Calculations on the reaction O-H* + HfCl4 → O-HfCl3* + HCl at a full inhibitor layer of butanethiol (bound by BuSH + NH2* → C4H9S* + NH3; 3.8 per nm²) on aminated monoclinic HfO2(001), with 3.8 bridging NH2 and 3.8 bridging OH per nm² (1.06 nm² cell, gas at 10 Pa) with transition-state theory on optB88-vdW//r2SCAN+rVV10 (remark: not checked against measurements; from a constrained structure, not a true saddle; the slab has a lower form; the top is only an upper limit; the top may be a constrained point on the way into the layer; with estimated vibrations) yield a lg(k/s⁻¹) for the reaction starting from the adsorbed state, 250 °C of 5.7 and a lg of the reactive collision probability at the surface at 250 °C of -7.5. With r2SCAN+rVV10, we obtain for tetrakis(dimethylamido)hafnium adsorbed on a full inhibitor layer of (dimethylamino)trimethylsilane (bound by SiMe3(NMe2) → SiC3H9* + C2H6N*; 1.1 per nm²), less one molecule per cell, on Ru(0001), with a quarter layer of O in hcp hollows (2×2) (1.76 nm² cell) a closest N···Ru contact, N of the molecule to Ru of the surface of 2.25 Å, a closest Hf···Ru contact, Hf of the molecule to Ru of the surface of 2.82 Å, a closest Hf···O contact, Hf of the molecule to O of the surface of 2.20 Å, a height of the precursor Hf atom above the topmost heavy atom of the undisturbed layer of -1.0 Å and a net Bader charge of the adsorbed molecule of 0.32 e.